At the r²SCAN ΔSCF on r²SCAN+rVV10 geometries level, a Cl atom (bonded to In) of intact adsorbed InCl3 on bare Si(100), with buckled dimers (p(2×2)) (coverage 0.85 per nm²) (remark: not checked against measurements; partly dissociated, with a bond stretched by over 18%; at best metastable, as a reacted form is lower) shows an initial-state component of the Cl 2p3/2 binding energy shift with respect to Cl bound to In in gaseous InCl$_{3}$ of -1.15 eV.